Calculated properties

According to r2SCAN, an O atom (of a hydroxyl; neighbours Zn at 2.00 Å (which has 3 O), In at 2.20 Å (5 O), In at 2.36 Å (6 O); H at 0.966 Å; 0.97 Å from the defect) at interstitial H (charge -1; as a hydroxyl; nearest metals Zn at 2.4 Å, In at 2.7 Å, In at 2.8 Å, Zn at 2.9 Å and In at 2.9 Å) in a-InGaZnO4 at a low density of 4.75 g/cm³ (remark: not checked against measurements; a learned potential made the glass; metals trap two of the electrons, and in HSE06 such forms are almost never as stable as charge +1; includes a lasting rearrangement of the glass; without the cell's charged background, about 0.2 eV higher per unit of positive charge; with the core hole its sign may differ) has an initial-state O 1s core-level binding energy shift relative to the O average in the defect-free film of 0.59 eV and a ΔEB(O 1s, initial state) with respect to the same site in the defect-free cell of 1.03 eV.
At the r2SCAN level, an O atom (bonded to 3 Ga; 3.48 Å from the defect) at an O vacancy holding one H (charge +1; as H on metal; the missing O was bonded to 2 Ga and 1 Zn; nearest metals Ga at 1.8 Å, Zn at 2.2 Å, Ga at 2.8 Å, Ga at 3.1 Å and Ga at 3.3 Å) in a-GaZnO (Ga:Zn = 2:1) (remark: not checked against measurements; a learned potential made the glass; without the cell's charged background, about 0.2 eV higher per unit of positive charge; with the core hole its sign may differ) shows an initial-state O 1s core-level binding energy shift relative to the O average in the defect-free film of 0.81 eV and a ΔEB(O 1s, initial state) with respect to the same site in the defect-free cell of -0.10 eV.